DFT results

formula; space group; case; theory; E_strained − E_unstrained [meV/atom]; mean in-plane stress σ∥ (positive = tensile) [GPa]
Pt3PdGe2Si2; Pm, #6; +1.5% biaxial strain in the (010) plane; PET-MAD-S 1.6 (machine-learned potential); 3.351; 2.323